Calculated properties

crystal, space group, case, theory, remark, result
CoCrHf, Amm2, "neutral V_Hf defect (next to 5 Co, 7 Cr and 4 Hf), relative to the pure elements, supercell of 36 atoms", r²SCAN, -, formation energy E_f 3.61 eV
Sn₂Ge₃C, Cm, -, PBEsol, -, K_0 69 GPa
GaCu₂BaSe₄, I4̄2m, "neutral Ga_Cu defect, relative to the pure elements, supercell of 32 atoms", HSE06, doubtful: it includes the strain energy of another functional's geometry, formation energy E_f -1.62 eV
PbN₃Br, Pnma, "(010) surface plane, 6.3 Å thick film", PBEsol, -, ionisation energy 5.90 eV
Sr3Bi2O, Cmcm, "(110) surface, 3.8 Å film", r²SCAN, -, D(E) averaged from about 0.2 eV below to about 0.2 eV above E_F 1.187 states/eV per atom
BiZnFr, -, "slab cut parallel to the (112̄0) plane, thickness ≈ 9 Å, Sb substituted for the outermost Bi", PBEsol, -, ionisation energy 3.50 eV
W2SeTe3, P2/m, "sheet, 4 layers", rVV10, -, hole effective mass m_h* harmonically averaged over directions 1.404 m0
Ru₂MoTi₃, P4/mmm, "Fe_Ru defect, on 1 of 8 sublattice sites", LDA, -, D(E) averaged from about 0.4 eV below to about 0.4 eV above E_F 0.701 states/eV per atom